Calculated properties

Task: estimate the hybrid DFT (HSE06) result for monoclinic TaVSe3 (space group C2/m, monoclinic).
Answer: size of the largest magnetic moment inside any vanadium atomic sphere 1.01 μB and size of the largest magnetic moment inside any tantalum atomic sphere 0.19 μB